| compound | symmetry | case | theory | remark | electronic density of states at the Fermi energy, N(E$_{F}$) [states/(eV atom)] |
|---|---|---|---|---|---|
| Ta$_{2}$N | P$\bar{3}$m1 | isolated 1.78 nm thick (10$\bar{1}$0) slab, 20-layer slab, Ta-terminated on both sides, outermost Ta–Ta interlayer spacing 0.89 Å before relaxation | r²SCAN | magnetic here, unlike the bulk, perhaps spuriously; functionals differ widely on its moments | 0.515 |